Calculated properties

crystal	space group	system	theory	remark	result
VNi$_2$Ga	I4/mmm, #139	$\mathrm{Nb_{V}}$, 1 in 8	MS-B86bl	-	D(E) averaged from about 0.4 eV below to about 0.4 eV above E$_F$ 0.788 states/eV per atom
monoclinic InGaAl2O6	C2/c	-	MACE-MPA-0+D3(BJ) (machine-learned potential)	-	atomic volume 11.8 A^3/atom
Mo$_3$Zn$_2$N(001)	P4$_1$32, #213	10.1 Å film	TM	-	electron work function 4.34 eV
NaAuI$_4$O$_{12}$	P1, #1	$\mathrm{Mo_{I}}$ (site 2 of 4), 1 in 8	DFT (PBEsol)	-	substitution energy E$_{sub}$ -4.35 eV
Ba$_2$CdZnO$_2$S$_2$	P3m1, #156	-	DFT (r2SCAN)	-	atomic volume 22.7 A^3/atom
Pt$_5$Cu$_2$Ga	Pbam, #55	-	SOGGA	-	D(E) averaged from about 0.4 eV below to about 0.4 eV above E$_F$ 0.657 states/eV per atom
Hf3Zr2SSe9	Cm	sheet, 2 layers	r²SCAN+D3(BJ)	-	electron affinity 5.11 eV
AgAlO2	P63/mmc	Ru substituting for Ag, 1 in 8	DFT (r2SCAN)	doubtful	largest local spin magnetic moment μ$_{spin}$ 1.864 μ_B